DFT results

Calculations on a neutral Pt vacancy (next to 1 Ca, 4 Pt, 3 Sn and 3 Y) in CaYPt4Sn2 (P-6m2) (32-atom cell) with mBEEF yield a N(E) within ~0.4 eV of EF of 0.481 states/eV per atom.
Calculations on triclinic La2PtAuGe4 (P-1, triclinic) with HSE06 hybrid DFT (remark: doubtful) yield a N(E) within ~0.4 eV of EF of 0.290 states/eV per atom.
Calculations on a neutral germanium self-interstitial in tetragonal AuCu2GeTe4 (I-42m, tetragonal) (32-atom supercell) with DFT (PBEsol) yield a N(E) within ~0.4 eV of EF of 0.291 states/eV per atom.
Calculations on neutral hydrogen in an interstitial position in tetragonal PdZn8 (I4/mmm, tetragonal) (27-atom supercell) with r2SCAN+SOC yield a N(E) within ~0.4 eV of EF of 0.248 states/eV per atom.
Calculations on triclinic ZrTa3Si4C8 (P1, triclinic) with optPBE-vdW yield a N(E) within ~0.4 eV of EF of 0.301 states/eV per atom.
Calculations on a neutral missing ruthenium atom in cubic LaYRu4 (F-43m, cubic) (24-atom supercell) with r2SCAN meta-GGA yield a N(E) within ~0.4 eV of EF of 1.158 states/eV per atom.
Calculations on a ruthenium atom occupying a chromium lattice site in cubic Laves phase TaCr2 (site fraction 1/16) with DFT (PBEsol) yield a N(E) within ~0.4 eV of EF of 1.125 states/eV per atom.
With DFT (PBEsol), we obtain for a neutral missing hafnium atom in trigonal HfTi3C2 (P-3m1, trigonal) (36-atom supercell) a N(E) within ~0.4 eV of EF of 0.832 states/eV per atom.